Compound	Method	Remark	log10 of the backward rate constant in site⁻¹ s⁻¹ at 300 °C and unit coverages
elementary step MoO(CH2CHCHCH2)* + * → Mo(CH2CHCHCH2)* + O* on Mo(110)	harmonic transition-state theory on RPBE//rev-vdW-DF2	no saddle was found on the path	7.0